Calculated properties

Mo growth on Mo(110) by thermal ALD, half-cycle A: MoO2I2, half-cycle B: N2H4, doses: 10 Pa for 2 s then 100 Pa for 10 s, with 5 s purges by a mean-field microkinetic model on RPBE//rev-vdW-DF2 (worse than guessing on published processes) (remark: this model missed its lab check; saturation is unsure, as dense layers rebuild the surface; no growth of Mo, with solid MoN favoured; that may be false, as this functional puts deposition too far uphill) => net areal density of Mo atoms added per cycle at 100 °C 0.00 atoms/nm²